r²SCAN run on M-erbium orthotantalate finished: F_vib(50 K) = 68 meV per atom, F_vib(100 K) = 66 meV per atom, F_vib(200 K) = 56 meV per atom, F_vib(298 K) = 39 meV per atom, F_vib(600 K) = -49 meV per atom, F_vib(1000 K) = -221 meV per atom
r²SCAN run on monoclinic Al2 Co1 Si2 in C2/m finished: F_vib(50 K) = 49 meV per atom, F_vib(100 K) = 48 meV per atom, F_vib(200 K) = 39 meV per atom, F_vib(298 K) = 20 meV per atom, F_vib(600 K) = -77 meV per atom, F_vib(1000 K) = -264 meV per atom
r²SCAN run on CuAuAl2S4 in I-42m finished: F_vib(50 K) = 42 meV per atom, F_vib(100 K) = 37 meV per atom, F_vib(200 K) = 17 meV per atom, F_vib(298 K) = -11 meV per atom, F_vib(600 K) = -139 meV per atom, F_vib(1000 K) = -367 meV per atom
r²SCAN run on Th2B2C3 in Pnnm finished: F_vib(50 K) = 82 meV per atom, F_vib(100 K) = 80 meV per atom, F_vib(200 K) = 70 meV per atom, F_vib(298 K) = 54 meV per atom, F_vib(600 K) = -29 meV per atom, F_vib(1000 K) = -192 meV per atom
r²SCAN run on alpha-zirconium in P63/mmc finished: F_vib(50 K) = 24 meV per atom, F_vib(100 K) = 19 meV per atom, F_vib(200 K) = -4 meV per atom, F_vib(298 K) = -38 meV per atom, F_vib(600 K) = -188 meV per atom, F_vib(1000 K) = -446 meV per atom
r²SCAN+U run on rhombohedral Ca1 Co1 F6 in R-3 finished: F_vib(50 K) = 57 meV per atom, F_vib(100 K) = 55 meV per atom, F_vib(200 K) = 43 meV per atom, F_vib(298 K) = 22 meV per atom, F_vib(600 K) = -78 meV per atom, F_vib(1000 K) = -267 meV per atom
r²SCAN+rVV10 run on hexagonal S2 Se2 V1 W1 in P-6m2 finished: F_vib(50 K) = 44 meV per atom, F_vib(100 K) = 42 meV per atom, F_vib(200 K) = 29 meV per atom, F_vib(298 K) = 6 meV per atom, F_vib(600 K) = -104 meV per atom, F_vib(1000 K) = -308 meV per atom
r²SCAN+rVV10 run on tetragonal Ac1 Pa1 S4 in P4/mmm finished: F_vib(50 K) = 33 meV per atom, F_vib(100 K) = 29 meV per atom, F_vib(200 K) = 10 meV per atom, F_vib(298 K) = -20 meV per atom, F_vib(600 K) = -153 meV per atom, F_vib(1000 K) = -388 meV per atom
r²SCAN run on Na2Ca3B5O8(SO4)2(OH)2Cl in C2/c finished: F_vib(50 K) = 112 meV per atom, F_vib(100 K) = 111 meV per atom, F_vib(200 K) = 103 meV per atom, F_vib(298 K) = 90 meV per atom, F_vib(600 K) = 20 meV per atom, F_vib(1000 K) = -121 meV per atom
r²SCAN+rVV10 run on tetragonal Mg4 S1 Se2 Te1 in P-4m2 finished: F_vib(50 K) = 36 meV per atom, F_vib(100 K) = 32 meV per atom, F_vib(200 K) = 14 meV per atom, F_vib(298 K) = -14 meV per atom, F_vib(600 K) = -143 meV per atom, F_vib(1000 K) = -372 meV per atom
r²SCAN+U run on BaCaVO(PO4)2 in P21/c finished: F_vib(50 K) = 84 meV per atom, F_vib(100 K) = 83 meV per atom, F_vib(200 K) = 73 meV per atom, F_vib(298 K) = 58 meV per atom, F_vib(600 K) = -23 meV per atom, F_vib(1000 K) = -183 meV per atom
r²SCAN run on trigonal As1 Ir1 O6 Zn1 in P-31c finished: F_vib(50 K) = 72 meV per atom, F_vib(100 K) = 71 meV per atom, F_vib(200 K) = 62 meV per atom, F_vib(298 K) = 47 meV per atom, F_vib(600 K) = -33 meV per atom, F_vib(1000 K) = -195 meV per atom
r²SCAN run on inverse Heusler Fe2NiSi finished: F_vib(50 K) = 45 meV per atom, F_vib(100 K) = 43 meV per atom, F_vib(200 K) = 33 meV per atom, F_vib(298 K) = 12 meV per atom, F_vib(600 K) = -91 meV per atom, F_vib(1000 K) = -286 meV per atom
r²SCAN run on marcasite-type RuTe2 in Pnnm finished: F_vib(50 K) = 30 meV per atom, F_vib(100 K) = 27 meV per atom, F_vib(200 K) = 9 meV per atom, F_vib(298 K) = -20 meV per atom, F_vib(600 K) = -152 meV per atom, F_vib(1000 K) = -387 meV per atom
r²SCAN run on rhombohedral lanthanum tungsten nitride finished: F_vib(50 K) = 65 meV per atom, F_vib(100 K) = 63 meV per atom, F_vib(200 K) = 52 meV per atom, F_vib(298 K) = 33 meV per atom, F_vib(600 K) = -62 meV per atom, F_vib(1000 K) = -242 meV per atom
r²SCAN run on Y3Pd2Si3 in Cmcm finished: F_vib(50 K) = 33 meV per atom, F_vib(100 K) = 30 meV per atom, F_vib(200 K) = 12 meV per atom, F_vib(298 K) = -17 meV per atom, F_vib(600 K) = -147 meV per atom, F_vib(1000 K) = -379 meV per atom